Calculated properties

Compound; Case; Theory; Remark; Result
amorphous Al2O3 with 7.2 F/nm²; top Al atom (originally bonded to 2 O and 2 F) carrying 1 Cl (the surface has 1 F fewer), 1.11 nm² cell; r²SCAN+rVV10; "one patch of a glass that a learned potential made; the surface is metastable, as it has a lower form"; "net Bader charge on the Al atom 2.56 e; outward displacement of the Al atom 0.02 angstrom; shortest bond length between the Al atom and the surface 1.75 angstrom; number of surface bonds retained by the Al atom 3"
α-AlF3(01-12) plus one AlF3 unit; added Al atom (originally bonded to 5 F) carrying 3 H (the surface has 3 F fewer), 1.92 nm² cell; r²SCAN+rVV10; -; "net Bader charge on the Al atom 2.45 e; Q_Bader(ligands, total) -2.27 e; outward displacement of the Al atom -0.06 angstrom; shortest bond length between the Al atom and the surface 1.86 angstrom; number of surface bonds retained by the Al atom 2"